{"compound": "Ir2Si on Ge(110)", "method": "r²SCAN", "interface energy [J/m²]": 1.25}
{"compound": "Al0.8125Ga0.1875N/AlN on Al0.5Ga0.5N(0001)", "method": "HSE06 with spin–orbit coupling", "electron barrier from the first layer into the second [eV]": 0.368, "computed first layer's gap [eV]": 4.926, "computed second layer's gap [eV]": 5.356}
{"compound": "silica(001) [P41212]/cubic zirconium nitride (100)", "method": "r2SCAN+rVV10", "remark": "an idealized interface; this method failed its lab check", "inverse interface capacitance with relaxed ions [m²/F]": 1.0, "added equivalent oxide thickness with relaxed ions [Å]": 0.4}
{"compound": "film of dimolybdenum carbide on InGaP2(001)", "method": "r2SCAN with HSE06 band edges", "remark": "this method failed a lab check: a barrier's change between two contacts on one III–V crystal; this method failed a lab check: a barrier's change between two nitrides or other such compounds on Si or Ge", "electron barrier [eV]": 0.89, "hole barrier [eV]": 0.84}
{"compound": "tetragonal hafnium oxide (001)/orthorhombic dicalcium stannide (001)", "method": "r2SCAN+rVV10", "work of separation [J/m²]": 1.26, "shortest distance across [Å]": 2.23, "interface dipole [eV]": 0.23}
{"compound": "film of Mo3Ge on AlGaN2(10-10)", "method": "r²SCAN", "interface energy [J/m²]": 1.99}
{"compound": "Cmcm Pd3S(110) on P-43m Cu3VSe4(110)", "method": "r2SCAN+rVV10", "remark": "this method failed a lab check: work of separation", "work of separation [J/m²]": 1.65}
{"compound": "C49-TiSi2 on Ga2AsSb(001)", "method": "r2SCAN with HSE06 band edges", "remark": "this method failed a lab check: a barrier's change between two contacts on one III–V crystal; this method failed a lab check: a barrier's change between two nitrides or other such compounds on Si or Ge", "electron barrier [eV]": 0.14, "hole barrier [eV]": 0.27}
{"compound": "indium phosphide with an a-Si2Y2O7 overlayer", "method": "dielectric-dependent PBE0", "remark": "a learned potential made the glass; this method failed its lab check", "computed insulator gap [eV]": 7.296}
{"compound": "rhenium(0001) in contact with tetragonal zirconia-type zirconia(101)", "method": "r2SCAN+rVV10", "spacing [Å]": 1.64}
{"compound": "gallium nitride with an a-In0.7Er0.3O1.5 overlayer", "method": "r2SCAN with hybrid band edges", "remark": "a learned potential made the glass; this method failed a lab check: barrier for electrons; 4f levels left out", "electron barrier [eV]": -1.165}
{"compound": "cubic HoTl(100)/tetragonal Cu2CdSiTe4(001)", "method": "r2SCAN+rVV10", "shortest distance across [Å]": 2.75, "interface dipole [eV]": -1.12}